Calculated properties

r²SCAN gives a (1 0 2) slab of ZnGa2SiAs4 in I-42m a surface energy of 0.76 J/m2. r²SCAN gives a (0 0 1) slab of Y3ZnN in Pnma a surface energy of 1.38 J/m2. r²SCAN gives the (113) surface of ScZr9Al2 in P4/mmm a surface energy of 1.67 J/m2. r2SCAN+rVV10 predicts that the (11-26) surface of SiTe in R3m has a surface energy of 0.43 J/m2.